crystal & symmetry & system & method & remark & result \\
\hline
silicon & No. 227 & 30° Shockley partial dislocation with an Ga interstitial, Burgers vector 1/6⟨112⟩, line along ⟨110⟩, glide plane (111), core structure: glide set, with its core atoms paired along the line, one defect per 15.4 Å of line & r²SCAN & this method missed its lab check & defect–dislocation binding energy at E$_{F}$ = E$_{V}$ + 0.14 eV, positive for attraction 1.44 eV; defect–dislocation binding energy at E$_{F}$ = E$_{V}$ + 0.73 eV, positive for attraction 1.55 eV \\
gallium arsenide & No. 216 & Cu in an interstitial site at the As core of the perfect 60° dislocation, Burgers vector 1/2⟨110⟩, line along ⟨110⟩, glide plane (111), core structure: glide set, with a 5/7 ring and a single period, one defect per 16.0 Å of line & r²SCAN & this method missed its lab check in Si; includes the potential of a charged line, which depends on the cell & defect–dislocation binding energy at E$_{F}$ = E$_{V}$ + 0.16 eV, positive for attraction 1.33 eV; defect–dislocation binding energy at E$_{F}$ = E$_{V}$ + 0.72 eV, positive for attraction 1.33 eV \\
silicon carbide & No. 186 & tungsten on the silicon sublattice at a threading edge dislocation with b = 1/3⟨11-20⟩, 4H polytype, Burgers vector 1/3⟨11-20⟩, line along [0001], glide plane (1-100), lowest core structure found, one defect per 10.1 Å of line & HSE06 on r2SCAN geometries & the same calculation in r2SCAN missed its lab check in Si; may not be converged with the cell's size; a better reconstructed core would probably bind less & E$_{b}$ to the dislocation (E$_{b}$ > 0 attractive), E$_{F}$ at midgap, q$_{core}$ = 0, q$_{bulk}$ = +1 3.94 eV; segregation energy to the dislocation for charge state +1, sign chosen so that positive means attraction 3.63 eV; segregation energy to the dislocation for charge state 0, sign chosen so that positive means attraction 4.05 eV \\
GaN & P63mc & Ni on Ga's site at the perfect basal screw dislocation, Burgers vector 1/3⟨11-20⟩, line along ⟨11-20⟩, core structure: shuffle set, in the middle of a six-membered ring, one defect per 12.7 Å of line & r²SCAN & this method missed its lab check in Si & defect–dislocation binding energy at E$_{F}$ = E$_{V}$ + 0.16 eV, positive for attraction 0.71 eV; defect–dislocation binding energy at E$_{F}$ = E$_{V}$ + 2.15 eV, positive for attraction 0.93 eV \\
gallium antimonide & No. 216 & O_Sb at the Ga core of the 30° Shockley partial dislocation, Burgers vector 1/6⟨112⟩, line along ⟨110⟩, glide plane (111), core structure: glide set, with its core atoms paired along the line, one defect per 17.3 Å of line & r²SCAN & this method missed its lab check in Si; includes the potential of a charged line, which depends on the cell & E$_{b}$ to the dislocation (E$_{b}$ > 0 attractive), E$_{F}$ at midgap, q$_{core}$ = +1, q$_{bulk}$ = -1 0.95 eV; segregation energy to the dislocation for charge state +1, sign chosen so that positive means attraction 1.03 eV; segregation energy to the dislocation for charge state -1, sign chosen so that positive means attraction 0.65 eV \\
indium phosphide & No. 216 & oxygen replacing phosphorus at the indium core of the Lomer edge dislocation, Burgers vector 1/2⟨110⟩, line along ⟨110⟩, glide plane (001), core structure: 5/7 ring, one defect per 16.7 Å of line & dielectric-dependent r2SCAN hybrid on r2SCAN geometries & the same calculation in r2SCAN missed its lab check in Si; includes the potential of a charged line, which depends on the cell; the crystal between the cell's cores is strongly sheared & segregation energy to the dislocation for charge state +1, sign chosen so that positive means attraction 1.70 eV \\
niobium & No. 229 & Re_Nb at the 1/2⟨111⟩ screw dislocation, Burgers vector 1/2⟨111⟩, line along ⟨111⟩, one defect per 8.5 Å of line & GGA-PBEsol & the same calculation in r2SCAN missed its lab check in other metals; only the best place tried, as it's hardly bound or is repelled & segregation energy to the dislocation, sign chosen so that positive means attraction -0.05 eV \\
gallium phosphide & No. 216 & interstitial Ni at the full screw dislocation core, Burgers vector 1/2⟨110⟩, line along ⟨110⟩, core structure: glide set, reconstructed with a double period, one defect per 15.4 Å of line & dielectric-dependent r2SCAN hybrid on r2SCAN geometries & the same calculation in r2SCAN missed its lab check in Si & segregation energy to the dislocation for charge state 0, sign chosen so that positive means attraction 1.26 eV \\
cadmium telluride & No. 216 & Na interstitial at the Te-terminated core of the Frank partial dislocation of interstitial character, Burgers vector 1/3⟨111⟩, line along ⟨110⟩, fault plane (111), lowest core structure found, one defect per 18.5 Å of line & HSE06 on r2SCAN geometries & the same calculation in r2SCAN missed its lab check in Si; the clean core has a lower form, which was corrected for; includes the potential of a charged line, which depends on the cell & defect–dislocation binding energy at E$_{F}$ = E$_{V}$ + 0.33 eV, positive for attraction 0.92 eV; defect–dislocation binding energy at E$_{F}$ = E$_{V}$ + 1.44 eV, positive for attraction 1.79 eV \\
AlAs & F-43m & Al vacancy at the Al core of the 90° Shockley partial, Burgers vector 1/6⟨112⟩, line along ⟨110⟩, glide plane (111), core structure: glide set, with the double-period reconstruction, one defect per 16.1 Å of line & r²SCAN & this method missed its lab check in Si; includes the potential of a charged line, which depends on the cell & defect–dislocation binding energy at E$_{F}$ = E$_{V}$ + 0.78 eV, positive for attraction 3.58 eV; defect–dislocation binding energy at E$_{F}$ = E$_{V}$ + 1.29 eV, positive for attraction 2.02 eV \\
zinc oxide & No. 186 & substitutional Hg on the Zn site at a perfect basal ⟨a⟩ screw dislocation, Burgers vector 1/3⟨11-20⟩, line along ⟨11-20⟩, core structure: shuffle set, in the middle of a six-membered ring, one defect per 12.9 Å of line & HSE06 on r2SCAN geometries & the same calculation in r2SCAN missed its lab check in Si & segregation energy to the dislocation for charge state 0, sign chosen so that positive means attraction 0.66 eV \\
germanium & No. 227 & interstitial Cl at the full screw dislocation core, Burgers vector 1/2⟨110⟩, line along ⟨110⟩, core structure: glide set, reconstructed with a double period, one defect per 16.1 Å of line & HSE06 on r2SCAN geometries & the same calculation in r2SCAN missed its lab check in Si; the clean core has a lower form, which was corrected for; an electronic state is unsure & segregation energy to the dislocation for charge state +1, sign chosen so that positive means attraction 2.49 eV \\